Calculated properties

The (11-20) surface of h-MgO in P63/mmc (3.5 Å film) was studied in DFT (LDA) (remark: doubtful: it includes the strain energy of another functional's geometry), where its surface energy equals 1.46 J/m². As measured, MgO (Fm-3m) has a surface energy of 1.2 J/m² (experimental).
NiP₃Si₂ in Imm2, No. 44 was studied in optB86b-vdW, where its density of states within about 0.2 eV of the Fermi level equals 0.236 states/eV per atom.
Al₂InO₆Sc in P2₁/c, No. 14 was studied in RPBE, where its computed band gap equals 2.02 eV.
A (10-10) film of Ta2C (about 8 Å thick, with W for the outermost Ta) was studied in DFT (LDA), where its density of states within about 0.2 eV of the Fermi level equals 0.663 states/eV per atom.
Within DFT-r2SCAN, a neutral S vacancy (next to 1 As, 2 Cu and 1 Pt) in PtCuAsS2 in Cmc21 (30-atom cell) (remark: doubtful: the average over energy may be far from the value at the Fermi level itself, and can even change the other way) is found to have a density of states within about 0.4 eV of the Fermi level of 0.243 states/eV per atom.
the rutile tin dioxide (001) surface (thickness t = 6.4 Å) was studied in DFT-PBEsol, where its ionization potential equals 6.95 eV. Experimentally, SnO2 (P42/mnm) has an ionisation energy of 7.9 eV (valence band maximum relative to vacuum).
Within rSCAN, the zincblende cadmium oxide (110) surface (thickness t = 5.4 Å) is found to have an electron affinity of 4.73 eV.
Within DFT-PBE, neutral interstitial titanium in titanium disulfide (TiS₂) in P-3m1, No. 164 (27-atom simulation cell, Ti-rich chemical potentials) (remark: doubtful: it includes the strain energy of another functional's geometry) is found to have a defect formation energy of -2.44 eV.